DFT results

We ran HSE06+SOC on electrons in the conduction band of Ca1 Cu2 O2 (I41/amd) and found that its 600 K Seebeck coefficient when doped to 1e+18 carriers per cubic centimeter is -427 μV/K, its 600 K Seebeck coefficient when doped to 1e+19 carriers per cubic centimeter is -236 μV/K and its 600 K Seebeck coefficient when doped to 1e+20 carriers per cubic centimeter is -85 μV/K. When p-type transport in C2H6N4NaO4P (C2/c) is calculated with r2SCAN+SOC (remark: The holes are so heavy that they may hop rather than move in bands, which the calculation assumes), the 600 K Seebeck coefficient when doped to 1e+18 carriers per cubic centimeter is 763 μV/K, the 600 K Seebeck coefficient when doped to 1e+19 carriers per cubic centimeter is 564 μV/K, the 600 K Seebeck coefficient when doped to 1e+20 carriers per cubic centimeter is 365 μV/K and the 600 K Seebeck coefficient when doped to 1e+21 carriers per cubic centimeter is 160 μV/K. When p-type transport in B3 H4 Na3 O8 (Cc) is calculated with r2SCAN+SOC (remark: The holes are so heavy that they may hop rather than move in bands, which the calculation assumes), the 600 K Seebeck coefficient when doped to 1e+18 carriers per cubic centimeter is 827 μV/K, the 600 K Seebeck coefficient when doped to 1e+19 carriers per cubic centimeter is 629 μV/K, the 600 K Seebeck coefficient when doped to 1e+20 carriers per cubic centimeter is 430 μV/K and the 600 K Seebeck coefficient when doped to 1e+21 carriers per cubic centimeter is 230 μV/K. When holes in InSnSbSe (R3m) is calculated with HSE06+SOC, the 600 K Seebeck coefficient when doped to 1e+18 carriers per cubic centimeter is 25 μV/K, the 600 K Seebeck coefficient when doped to 1e+19 carriers per cubic centimeter is 30 μV/K, the 600 K Seebeck coefficient when doped to 1e+20 carriers per cubic centimeter is 58 μV/K and the 600 K Seebeck coefficient when doped to 1e+21 carriers per cubic centimeter is 44 μV/K. We ran r2SCAN+SOC on p-type transport in Au1 Ge1 Tm1 (P63mc) (remark: The undoped crystal's own electrons and holes change the coefficient by 10 μV/K or more up to 10²⁰ per cm³ at 300 K, up to 10²⁰ at 600 K and up to 10²⁰ at 900 K, and the second set's often at heavier doping and lower temperature too. Those values, of which some even have their sign reversed, hang on the overlap, and on giving electrons and holes the same relaxation time. r2SCAN can close a real gap) and found that its 600 K Seebeck coefficient when doped to 1e+18 carriers per cubic centimeter is -38 μV/K, its 600 K Seebeck coefficient when doped to 1e+19 carriers per cubic centimeter is -37 μV/K, its 600 K Seebeck coefficient when doped to 1e+20 carriers per cubic centimeter is -19 μV/K and its 600 K Seebeck coefficient when doped to 1e+21 carriers per cubic centimeter is 35 μV/K. We ran r2SCAN+SOC on electrons in the conduction band of Ge1 Mg2 O4 (Fd-3m) and found that its 600 K Seebeck coefficient when doped to 1e+18 carriers per cubic centimeter is -450 μV/K, its 600 K Seebeck coefficient when doped to 1e+19 carriers per cubic centimeter is -256 μV/K and its 600 K Seebeck coefficient when doped to 1e+20 carriers per cubic centimeter is -95 μV/K. When holes in KOH (P21/c) is calculated with r2SCAN+SOC, the 600 K Seebeck coefficient when doped to 1e+18 carriers per cubic centimeter is 737 μV/K, the 600 K Seebeck coefficient when doped to 1e+19 carriers per cubic centimeter is 539 μV/K, the 600 K Seebeck coefficient when doped to 1e+20 carriers per cubic centimeter is 340 μV/K and the 600 K Seebeck coefficient when doped to 1e+21 carriers per cubic centimeter is 144 μV/K. We ran r2SCAN+SOC on electrons in the conduction band of Ag6 Se1 Te2 (C2/m) (remark: The undoped crystal's own electrons and holes change the coefficient by 10 μV/K or more up to 10¹⁸ per cm³ at 300 K, up to 10¹⁹ at 600 K and up to 10¹⁹ at 900 K, and the second set's often at heavier doping and lower temperature too. Those values hang on the gap, and on giving electrons and holes the same relaxation time. r2SCAN usually makes a gap too narrow. HSE06 gives these bands a gap of 0.07 eV) and found that its 600 K Seebeck coefficient when doped to 1e+18 carriers per cubic centimeter is -62 μV/K, its 600 K Seebeck coefficient when doped to 1e+19 carriers per cubic centimeter is -107 μV/K and its 600 K Seebeck coefficient when doped to 1e+20 carriers per cubic centimeter is -81 μV/K. We ran r2SCAN+SOC on p-type transport in C3H4KN7O (P21) (remark: The holes are so heavy that they may hop rather than move in bands, which the calculation assumes) and found that its 600 K Seebeck coefficient when doped to 1e+18 carriers per cubic centimeter is 778 μV/K, its 600 K Seebeck coefficient when doped to 1e+19 carriers per cubic centimeter is 579 μV/K, its 600 K Seebeck coefficient when doped to 1e+20 carriers per cubic centimeter is 381 μV/K and its 600 K Seebeck coefficient when doped to 1e+21 carriers per cubic centimeter is 181 μV/K. We ran HSE06+SOC on electrons in the conduction band of Ge1 S1 Th1 (I4/mmm) and found that its 600 K Seebeck coefficient when doped to 1e+18 carriers per cubic centimeter is 55 μV/K, its 600 K Seebeck coefficient when doped to 1e+19 carriers per cubic centimeter is 55 μV/K, its 600 K Seebeck coefficient when doped to 1e+20 carriers per cubic centimeter is 59 μV/K and its 600 K Seebeck coefficient when doped to 1e+21 carriers per cubic centimeter is 37 μV/K. When p-type transport in B1 Ga1 H6 (C2/c) is calculated with HSE06+SOC, the 600 K Seebeck coefficient when doped to 1e+18 carriers per cubic centimeter is 695 μV/K, the 600 K Seebeck coefficient when doped to 1e+19 carriers per cubic centimeter is 497 μV/K, the 600 K Seebeck coefficient when doped to 1e+20 carriers per cubic centimeter is 301 μV/K and the 600 K Seebeck coefficient when doped to 1e+21 carriers per cubic centimeter is 124 μV/K. We ran r2SCAN+SOC on p-type transport in C2H8Li2N10O3 (P-1) (remark: The holes are so heavy that they may hop rather than move in bands, which the calculation assumes) and found that its 600 K Seebeck coefficient when doped to 1e+18 carriers per cubic centimeter is 750 μV/K, its 600 K Seebeck coefficient when doped to 1e+19 carriers per cubic centimeter is 551 μV/K, its 600 K Seebeck coefficient when doped to 1e+20 carriers per cubic centimeter is 352 μV/K and its 600 K Seebeck coefficient when doped to 1e+21 carriers per cubic centimeter is 142 μV/K. When p-type transport in As2 Ca3 O8 (R-3m) is calculated with r2SCAN+SOC, the 600 K Seebeck coefficient when doped to 1e+18 carriers per cubic centimeter is 821 μV/K, the 600 K Seebeck coefficient when doped to 1e+19 carriers per cubic centimeter is 622 μV/K, the 600 K Seebeck coefficient when doped to 1e+20 carriers per cubic centimeter is 425 μV/K and the 600 K Seebeck coefficient when doped to 1e+21 carriers per cubic centimeter is 231 μV/K. When electrons in Sr2Ca3P4 (P21/c) is calculated with r2SCAN+SOC (remark: The undoped crystal's own electrons and holes change the coefficient by 10 μV/K or more up to 10¹⁸ per cm³ at 900 K, and the second set's often at heavier doping and lower temperature too. Those values hang on the gap, and on giving electrons and holes the same relaxation time. r2SCAN usually makes a gap too narrow. HSE06 gives these bands a gap of 1.53 eV), the 600 K Seebeck coefficient when doped to 1e+18 carriers per cubic centimeter is -760 μV/K, the 600 K Seebeck coefficient when doped to 1e+19 carriers per cubic centimeter is -562 μV/K, the 600 K Seebeck coefficient when doped to 1e+20 carriers per cubic centimeter is -363 μV/K and the 600 K Seebeck coefficient when doped to 1e+21 carriers per cubic centimeter is -160 μV/K. We ran r2SCAN+SOC on electrons in the conduction band of Bi1 O6 Rh1 Te1 (P-31c) (remark: The undoped crystal's own electrons and holes change the coefficient by 10 μV/K or more up to 10¹⁸ per cm³ at 900 K, and the second set's often at heavier doping and lower temperature too. Those values hang on the gap, and on giving electrons and holes the same relaxation time. r2SCAN usually makes a gap too narrow. HSE06 gives these bands a gap of 2.36 eV) and found that its 600 K Seebeck coefficient when doped to 1e+18 carriers per cubic centimeter is -674 μV/K, its 600 K Seebeck coefficient when doped to 1e+19 carriers per cubic centimeter is -476 μV/K, its 600 K Seebeck coefficient when doped to 1e+20 carriers per cubic centimeter is -282 μV/K and its 600 K Seebeck coefficient when doped to 1e+21 carriers per cubic centimeter is -107 μV/K. We ran r2SCAN+SOC on electrons in CaAgBi (P63mc) (remark: The undoped crystal's own electrons and holes change the coefficient by 10 μV/K or more up to 10²⁰ per cm³ at 300 K, up to 10²⁰ at 600 K and up to 10²¹ at 900 K, and the second set's often at heavier doping and lower temperature too. Those values hang on the overlap, and on giving electrons and holes the same relaxation time. r2SCAN can close a real gap. HSE06 gives these bands no gap) and found that its 600 K Seebeck coefficient when doped to 1e+18 carriers per cubic centimeter is -62 μV/K, its 600 K Seebeck coefficient when doped to 1e+19 carriers per cubic centimeter is -66 μV/K, its 600 K Seebeck coefficient when doped to 1e+20 carriers per cubic centimeter is -94 μV/K and its 600 K Seebeck coefficient when doped to 1e+21 carriers per cubic centimeter is -94 μV/K.